Simulation summary

## La2NiNpO6 [#14]
r²SCAN results
ΔH_f: -3.1 eV per atom

## HfTaO4 [C2/m]
r2SCANh results
total magnetic moment per atom: 0.0 μB/atom

## PrOs2B2 [Fddd]
GGA-PBE results
remark: 4f moments left out
total magnetic moment per atom: 0.0 μB/atom

## YRhGa [#62]
GGA-PBE results
calculated density: 7.55 g/cc
decomposition energy ΔE_d (compound minus competing phases): -64 meV atom⁻¹
E_coh: 5.06 eV per atom
Fermi-level density of states: 0.62 per eV per atom

## Ho2AlSi2 [#71]
GGA-PBE results
remark: 4f levels left out
calculated E_g: 0.0 eV

## CaSnN2 [#166]
HSE06 with spin-orbit coupling results
HSE06 direct–fundamental gap difference including SOC: 0.06 eV
SOC-induced band gap narrowing (HSE06): 0.00 eV

## Al3MoO6 [#146]
r2SCAN+U results
bulk modulus K: 233 GPa

## Zr2Tc3Si [#194]
r²SCAN results
calculated density: 8.45 g/cc
decomposition energy ΔE_d (compound minus competing phases): 97 meV atom⁻¹
E_coh: 6.36 eV per atom
Fermi-level density of states: 0.75 per eV per atom

## CeThO4 [#129], substrate: SrTiO3(001)
r²SCAN results
in-plane strain for the best simple epitaxial match to (001)-oriented SrTiO3: 0.0 %
lattice mismatch strain on SrTiO3(001) (best symmetry-preserving match): 0.0 %
misfit strain ε on the SrTiO3(001) substrate (optimal simple match with symmetry preserved): 0.0 %
MCIA on SrTiO3(001) (mismatch ≤ 2%): 15 Å²

## Co2PtCl6 [#164]
r2SCAN+U results
remark: the magnetic order is undecided
total magnetic moment per atom: 0.4 μB/atom

## LiAlAsCl7 [#186]
r²SCAN results
calculated E_g: 4.2 eV

## LiGdPdGe [#216]
GGA-PBE results
calculated density: 8.00 g/cc
decomposition energy ΔE_d (compound minus competing phases): 58 meV atom⁻¹
E_coh: 3.88 eV per atom